First-principles data

The (100) surface of InWO4 (P-1) was studied in r²SCAN, where its ionization potential equals 5.15 eV.

the Y3ScO6 (1 1 1) surface (Ia-3) was studied in r²SCAN, where its ionization potential equals 5.73 eV.